Simulation summary

formula; case; method; remark; initial-state Ga 1s core-level shift (CLS) from the mean Ga binding energy in the defect-free film [eV]; initial-state ΔBE(Ga 1s) vs. the same atom without the defect [eV]
InGaZnO4 quenched into the amorphous state at 270 K ps⁻¹; "Ga atom (bonded to 4 O; 3.26 Å from the defect) at an O vacancy holding one H (charge -1; as H on metal; the missing O was bonded to 1 In, 1 Ga and 1 Zn; nearest metals Zn at 1.5 Å, Ga at 2.0 Å, In at 2.8 Å, In at 3.2 Å and Ga at 3.3 Å)"; DFT-r2SCAN; "not checked against measurements; a learned potential made the glass; it may ionize in a larger cell; metals trap two of the electrons, and in HSE06 such forms are almost never as stable as charge +1; without the cell's charged background, about 0.2 eV higher per unit of positive charge; with the core hole its sign may differ"; -0.06; -0.08